We ran PBEsol on O substituting for Cl (2-fold site) in MgTl2Cl4 [C2/m] (5% O) and found that its net spin moment of the cell is 1 μB and its largest spin moment on one atom is 0.248 μB.